Calculated properties

Crystal & Symmetry & Method & Result \\
\hline
Zr2V3Si & P63/mmc & r2SCAN & mean Zr Bader volume 15.9 Å3; mean V Bader volume 15.7 Å3; mean Si Bader volume 21.6 Å3 \\
Ba3Sn2P4 & P21/c & r²SCAN+rVV10 shifted to the HSE06 gap & n_∞ 3.02; ε_inf 9.10; RI at 589 nm 3.86; long-wavelength birefringence 0.134; birefringence Δn at 589 nm 0.186; direct-transition absorption onset at α = 1 × 10⁴ cm⁻¹ 1.67 eV \\
monoclinic Sc2NiPdSb2 & #6 & r²SCAN shifted to the HSE06 gap & refractive index n_c at 589 nm 4.55; n(589 nm) for E ⊥ bc 4.61; refractive index n_b at 589 nm 4.60 \\
monoclinic K2UTiSe4 & #10 & HSE06 & theoretical band gap 1.15 eV \\
trigonal NaAgPuBr6 & #163 & r²SCAN+rVV10 & E_f -1.37 eV per atom \\
monoclinic FeCr2O8(NO2) & #12 & r²SCAN+U+rVV10 & convex hull distance ΔE_hull 65 meV per atom; ρ 3.19 g/cm3 \\
La4YSc3Se8 & R-3m & r2SCAN & mean atomic volume 24.7 Å³ per atom \\
triclinic C16H26Cl2N2O16 & #2 & r²SCAN+rVV10 & average Bader charge of C 0.42 e; average Bader charge of H 0.26 e; average Bader charge of O -1.13 e; average Bader charge of N -1.08 e; average Bader charge of Cl 3.30 e \\
tetragonal NiCuBi & #129 & r2SCAN & unscreened intraband plasma energy 5.10 eV; lowest of the three principal unscreened plasma energies 5.02 eV; lowest plasmon energy 14.24 eV; negative of the ratio of the real to the imaginary part of the permittivity at 633 nm 0.02; absorptance averaged over the solar spectrum in the opaque limit 40 %; visible transmittance T_vis at a film thickness of 10 nm 23 % \\
orthorhombic MgRuSi & #69 & r2SCAN & mean atomic volume 16.7 Å³ per atom \\
cubic Y6Mg23Sn & #225 & r2SCAN & optical dielectric constant (real part, 633 nm) -7.3; imaginary part of the dielectric function at 633 nm 22 \\
trigonal CaEu(OH)2Br2 & #156 & HSE06 & theoretical band gap 2.64 eV \\
monoclinic RbWOBr4 & #12 & r²SCAN+U+rVV10 & mean atomic volume 27.4 Å³ per atom \\
Ni6Al3Si & P21/m & r2SCAN & CIELAB lightness 75; a* (CIELAB colour) 1; CIELAB yellow-blue coordinate b* 7; colour coordinate C* (CIELAB) 7 \\
triclinic C7H11NNiO8 & #2 & HSE06 & theoretical minimum direct energy gap 3.84 eV \\
triclinic C32H30Ag2N4O8 & #2 & r²SCAN+rVV10 & elastic stiffness C44 7.0 GPa; elastic stiffness C55 15.0 GPa; elastic stiffness C66 3.2 GPa; elastic stiffness C14 -1.3 GPa; elastic stiffness C15 -1.3 GPa; elastic stiffness C16 -1.3 GPa \\